First-principles data

We ran r²SCAN on the (30-1) surface of Cu2ZnSiTe2Se2 (space group C2) and found that its specific surface energy is 0.41 J m⁻².
When a (0001)-oriented KTe₂Y surface (space group R3̄m) is calculated with r2SCAN+rVV10, the specific surface energy is 0.52 J m⁻².